Computed values

- PdAu4In [C2/m]: r2SCAN+SOC mean density of states in a window of roughly ±0.2 eV centred on E_F 0.297 states/eV per atom
- Rh2AgGa2 [P4/mbm], (100) surface, 14.2 Å film: r2SCAN+D3(BJ)-ATM surface energy 2.02 J/m²
- CrIr₅ [Amm2]: DFT (PBEsol) formation enthalpy -0.10 eV per atom
- Y₂AlGaO₆ [P2₁/c]: HLE16 electron band mass 0.67 m_e
- Ta₃Pt₄, (110) slab, approx. thickness 7 Å, Ti instead of the outermost Ta: DFT (r2SCAN) mean density of states in a window of roughly ±0.2 eV centred on E_F 0.512 states/eV per atom
- (100) Nb₃Ge₂ surface [P4/mbm], 6.8 Å slab: HSE03 mean density of states in a window of roughly ±0.2 eV centred on E_F 0.828 states/eV per atom
- BaGaAl [P6̄m2]: DFT (PBEsol) lowest q = 0 optical phonon frequency ν_opt (minus sign if imaginary) 85.59 1/cm
- AuCuSi [F4̄3m]: vdW-DF2 (remark: doubtful) mean density of states in a window of roughly ±0.4 eV centred on E_F 0.384 states/eV per atom
- ScPtGa [Pnma], point defect Zr_Sc, sublattice concentration 1/8: DFT (PBEsol) energy of substitution 0.38 eV
- WPt₂, (010) slab, approx. thickness 8 Å, Ir instead of the outermost Pt: DFT (PBEsol) mean density of states in a window of roughly ±0.2 eV centred on E_F 1.193 states/eV per atom
- (110) Ta₂Nb₂Ru surface [I4/mmm], 9.0 Å slab: vdW-DF3-opt1 (remark: doubtful: it includes the strain energy of another functional's geometry) surface energy 2.72 J/m²
- RhPd7 [Fm-3m], Cu substituting for Rh, 1 in 4: DFT (PBEsol) a 7.720 Å, average bond length at the dopant site (12 nearest neighbors) 2.722 Å, change in cell volume per atom -0.245 %
- PtS [P42/mmc], V substituting for Pt, 1 in 16: TASK (remark: doubtful) total magnetization of the cell 3 μB
- TiSi [Cmcm]: PBEsol+DMFT theoretical electronic band gap 0.00 eV; vs lab value: TiSi (Pnma): band gap 0 eV (metallic, no gap)
- Ga₂Al₃PSb₂As₂ [C2]: MACE-MPA-0 (machine-learned potential) bulk modulus B_0 64 GPa
- Sr₄ScTi₃O₁₂ [Im3̄m], point defect Sr_Ti⁰, 40-site supercell, all Δμ = 0 relative to the elemental phases: PET-OMAD-S (machine-learned potential) formation energy 11.02 eV
- In₄NAs₃ [P2₁], point defect V_As⁰ (site 1 of 3), supercell size: 32 atoms: DFT (PBEsol) average outward displacement of the defect's nearest neighbors -0.417 Å, max. displacement of host atoms 0.873 Å
- rubidium calcium chloride (RbCaCl₃) [R3c], point defect Rb_Ca⁰, 40-site supercell, all Δμ = 0 relative to the elemental phases: PET-OMat-S+D3(BJ) (machine-learned potential) formation energy 3.63 eV
- CsKNaP [P3̄m1], point defect K_Na⁰, 32-site supercell, all Δμ = 0 relative to the elemental phases: mBEEF (remark: doubtful: it includes the strain energy of another functional's geometry) formation energy 0.46 eV
- V₃Sn [P4/mmm], neutral vanadium antisite on the tin site, supercell size: 32 atoms: DFT (r2SCAN) mean density of states in a window of roughly ±0.4 eV centred on E_F 0.923 states/eV per atom
- Rh3Ni2CuAl6 [C2/m], (001) surface, 18.7 Å film: HLE17 theoretical electronic band gap 0.00 eV
- (010) In₃GaPAs₃ surface [Cm], 8.4 Å slab: hybrid DFT (HSE06) theoretical electronic band gap 1.69 eV
- Sb3AsTe3 [C2/m], neutral Sb-on-As antisite, 42-atom cell, from the pure elements: HSE06+D3(BJ) (remark: doubtful: it includes the strain energy of another functional's geometry) formation energy -0.32 eV
- rhombohedral Sb2Te3 [R-3m], Y substituting for Sb, 1 in 14: PET-OMAD-S+D3(BJ) (machine-learned potential) energy of substitution -2.78 eV